DFT results

Calculations on IrSbS (P21/c) with r2SCAN yield a m_e* along b of 0.53 mₑ, an effective mass of electrons at an angle of 4° to the crystallographic a axis of 0.64 mₑ and an electron effective mass m_e* at 4° from the (001) normal of 1.1 mₑ.